Simulation summary

According to r2SCAN with HSE06 band edges, an YIr2/ZnO(0001) Schottky contact (remark: this method failed its lab check) has a Schottky barrier Φn of 0.49 eV and a Schottky barrier Φp of 2.01 eV.